Computed values

* BaMg2AgGe (I4mm), Zn_Ge defect, 1/5 substitution: DFT-HSE06 (remark: doubtful: it includes the strain energy of another functional's geometry) substitution energy 1.32 eV
* BaMgAu2Zn (I-4m2): DFT-r2SCAN volume 23.9 Å³/atom
* Sc2In3 (P4/m), (100) face, 10.6 Å thick: DFT-PBEsol surface energy 1.17 J/m2
* Mg9Si5 (P63/m): LAK density of states within about 0.4 eV of the Fermi level 0.045 states/eV per atom
* ordered Hf0.5Zr0.5Cu3 (R-3), (11-20) face, 11.1 Å thick: DFT-PBEsol density of states within about 0.2 eV of the Fermi level 0.483 states/eV per atom
* ScPdAuZn (F-43m): DFT (LDA) density of states within about 0.2 eV of the Fermi level 0.482 states/eV per atom, mean Fermi velocity 6.876 10⁵ m/s
* ordered Ga0.5In0.5As (Pmc2_1), (110) face, 3.6 Å thick: sX-LDA theoretical smallest direct gap 2.031 eV; vs measured: bulk Ga0.5In0.5As (alloy, F-43m): band gap = 0.81 eV
* AuAg4In (C2/m): DFT-HSE06 density of states within about 0.2 eV of the Fermi level 0.260 states/eV per atom
* Zn2ZrTiSn2O10 (Cm): BLYP (remark: doubtful) mean electron mass 0.97 m_e
* Y4Ni2Si3Ge (Cm): DFT-PBEsol density 5.619 g/cm³, mean distance to the nearest neighbour 2.587 Å, lattice constant a 10.20 Å, lattice constant b 4.152 Å, lattice constant c 9.971 Å, β of the conventional cell 118.1 °
* Sr2CdPAs (Cmc2_1): MS0 (remark: doubtful: it includes the strain energy of another functional's geometry) energy of formation -1.01 eV/atom
* Cs2RhF4Cl2 (I4/mmm), neutral Vac_Cs defect, 36-atom host supercell, chemical potentials taken from the elemental phases: DFT-PBEsol defect formation energy 4.87 eV
* Be2MgZn5S8 (Amm2): DFT-HSE06 energy of mixing from BeZn3S4 and BeMg3S4 in the I-42m structure 0.773 meV/atom
* Mg4Pd6SnPb (C2/m): DFT-PBEsol transverse speed of sound in a polycrystal 1.963 km/s, elastic Debye temperature 258.6 K
* HfZrS2Se2, Bi_Se defect (site 1 of 4) in a sheet, 1/12 substitution: DFT-PBEsol work function 5.27 eV
* Hf4SnSe9Te (Cm): HSE06+D3(BJ) theoretical widest gap near the Fermi level 0.515 eV, theoretical gap between filled and empty levels 0.515 eV
* Ba2FeTaO6 (barium iron tantalate) (P4/mmm), S_O defect (next to 2 Ta), 1/24 substitution: HSE12s (remark: not the ground state; doubtful) net spin moment of the cell 20 μB
* TiWCoPt (Pmmm), neutral Pt vacancy, 32-atom cell: DFT-r2SCAN mean outward shift of the defect site's first shell of neighbours -0.038 Å, largest shift of a host atom 0.104 Å
* Ru3Ga2Al (Cmmm): DFT-HSE06 (remark: doubtful: it includes the strain energy of another functional's geometry) energy of formation -0.57 eV/atom
* ZrTiV2N4 (R-3m), B_N defect (next to 3 Ti and 3 Zr), 4.17% B doping: optB86b-vdW (remark: doubtful: the cells may differ in a second way, such as a distortion that only some of them made, so their differences needn't come from the stated change) density of states within about 0.4 eV of the Fermi level 0.573 states/eV per atom
* Co3Ni3Cu (P6_3/m), (10-10) face, 11.3 Å thick: mBEEF density of states within about 0.2 eV of the Fermi level 0.776 states/eV per atom, spin polarisation near the Fermi level -65.58 %, largest spin moment on one atom 2.050 μB
* TiNbMnRu (P4mm): PET-OMat-S (machine-learned potential) shear modulus (Hill average) 90.45 GPa, Young's modulus (Hill average) 236.2 GPa, elastic constant C11 367.9 GPa, elastic constant C12 110.4 GPa, elastic constant C13 122.5 GPa, elastic constant C33 378.9 GPa
* CdAl4Sb4Se (Cm): MACE-MPA-0 (machine-learned potential) volume 29.9 Å³/atom
* MgO (magnesium monoxide) (P6_3mc), (11-20) face, 6.5 Å thick: DFT-HSE06 electron affinity 2.11 eV; vs measured: MgO (rocksalt, Fm-3m): electron affinity = 0.85 eV (300 K)